monoclinic Pd<sub>4</sub>Ru<sub>2</sub>Os [C2/m] | DFT-r2SCAN | density ρ 13.56 g/cc | mean NN distance 2.642 angstrom | a 8.622 angstrom | b 3.813 angstrom | unit-cell edge length c 6.159 angstrom | β (conventional cell) 98.24 °
InCu3O2 [Cmce], (110) surface, 9.2 Å film | vdW-DF-cx | ionization potential 4.6 eV
tetragonal NiPdGe [P4/nmm], Mn at the Ge position, 1 in 8 | DFT-PBEsol | electronic density of states near the Fermi level (within about 0.4 eV) 0.297 states/eV per atom | spin polarization ratio near the Fermi energy 17.20 % | net μ<sub>spin</sub> per cell 4.821 Bohr magnetons | maximum spin magnetic moment on a single atom 3.794 Bohr magnetons
hexagonal Sc<sub>5</sub>Sb<sub>3</sub>S [P6<sub>3</sub>/mcm] | DFT-HSE06 | C<sub>33</sub> 144.0 GPa | C<sub>44</sub> 49.39 GPa | ν (Hill average) 0.235
hexagonal VTaSi [P-62m], neutral H in an interstitial position, 27-atom cell, from the pure elements | DFT-PBEsol | E<sub>f</sub> -0.2 eV
corundum-type diindium trioxide [R-3c], Au at the In position, 3.57% Au | N12 | net μ<sub>spin</sub> per cell 2 Bohr magnetons | maximum spin magnetic moment on a single atom 0.791 Bohr magnetons
tetragonal AlMn<sub>2</sub>Si (110) [P4/mmm], 4.1 Å film | DFT-PBEsol | work function φ 4.8 eV
orthorhombic ordered Zr<sub>0.4</sub>Ti<sub>0.6</sub>N [Immm] | DFT-r2SCAN | electronic density of states near the Fermi level (within about 0.4 eV) 0.421 states/eV per atom